Calculated properties

[HSE06 on r2SCAN+rVV10 geometries] HfO2 (polar orthorhombic, No. 29) doped with La and Nb on 6.25% and 6.25% of the cation sites respectively, (001) film with ε_xx = ε_yy = 0% in the film plane, one Hf28La2Nb2O64 SQS supercell, all polar units switched together via the tetragonal phase: calculated band-gap energy (at the transition state) = 4.76 eV
[HSE06 on r2SCAN geometries] amorphous In-Ga-Zn oxide (In:Ga:Zn = 2:3:1), O atom (bonded to 2 Ga and 2 Zn; 3.95 Å from the defect) at an O vacancy holding two H (charge +2; as one H on metal and a hydroxyl; the missing O was bonded to 2 In and 2 Ga; nearest metals Ga at 1.9 Å, Ga at 2.4 Å, In at 2.5 Å, In at 3.0 Å and In at 3.4 Å) (remark: such values missed their lab check; a learned potential made the glass): ¹⁷O NMR quadrupolar coupling parameter C_Q = 3.92 MHz